Ga1 In3 P4 [P-43m] by DFT (PBEsol) => CBM effective mass 0.06 mₑ
Cd1 Hg1 Se1 Te1 [Pmm2] by DFT (PBEsol) => mean atomic volume 31.5 Å³/atom